{"formula": "KAg3S2", "sg": "C2/m, No. 12", "case": "ion: Ag, by: vacancy", "xc": "the learned potential PET-MAD (on structures that it relaxed and DFT didn't)", "migration barrier for Ag by vacancies, by a learned potential [eV]": 0.01}